Calculated properties

monoclinic RhPdSb4 (No. 14) / r2SCAN / Fermi-level DOS projected onto Rh 4d orbitals (per eV per Rh atom): 0.29 / Fermi-level DOS projected onto Pd 4d orbitals (per eV per Pd atom): 0.075 / Fermi-level DOS projected onto Sb 5s orbitals (per eV per Sb atom): 0.027 / Fermi-level DOS projected onto Sb 5p orbitals (per eV per Sb atom): 0.55
Na2BaOS (Cmcm) / r2SCAN shifted to the HSE06 gap / refractive index in the long-wavelength limit: 1.93 / optical dielectric constant: 3.74 / 589 nm refractive index: 2.00 / optical anisotropy Δn in the long-wavelength limit: 0.015 / optical birefringence at 589 nm: 0.017 / Abbe number: 20
monoclinic La2MnFeO6 (No. 12) / HSE06 / theoretical direct gap E_g^dir: 2.53 eV
tetragonal RaBe2N2 (No. 140) / r2SCAN shifted to the HSE06 gap / refractive index in the long-wavelength limit: 2.23 / optical dielectric constant: 4.98 / 589 nm refractive index: 2.37 / optical anisotropy Δn in the long-wavelength limit: 0.116 / optical birefringence at 589 nm: 0.129 / direct optical absorption onset E_onset at 1 μm⁻¹: 2.39 eV
tetragonal FePt9Zn2 (No. 123) / r2SCAN / atomic volume: 14.7 A^3/atom
monoclinic Mg2V2O7 (magnesium pyrovanadate) (No. 15) / r2SCAN / density of states effective mass for electrons: 7.7 m0 / effective density of states in the conduction band at 300 K: 5.4e+20 per cm³ / spacing of the two lowest CBs: 0.02 eV / effective mass of holes: 7.9 m0 / valence band DOS mass: 6.8 m0 / valence band effective density of states N_v at 300 K: 4.4e+20 per cm³
orthorhombic Zr2TiRh2In3 (No. 38) / r2SCAN / Fermi-level DOS projected onto Zr 4d orbitals (per eV per Zr atom): 0.46 / Fermi-level DOS projected onto Ti 3d orbitals (per eV per Ti atom): 0.69 / Fermi-level DOS projected onto Rh 4d orbitals (per eV per Rh atom): 0.33 / Fermi-level DOS projected onto In 5s orbitals (per eV per In atom): 0.021 / Fermi-level DOS projected onto In 5p orbitals (per eV per In atom): 0.20
monoclinic KNa4BiO5 (No. 12) / r2SCAN / K 3p electron count per atom (filled states): 6.0 / centre of gravity of the occupied K 3p states with respect to the top of the valence band: -12.35 eV / Bi 6s electron count per atom (filled states): 1.1 / centre of gravity of the occupied Bi 6s states with respect to the top of the valence band: -8.15 eV / Bi 6p electron count per atom (filled states): 1.2 / centre of gravity of the occupied Bi 6p states with respect to the top of the valence band: -3.14 eV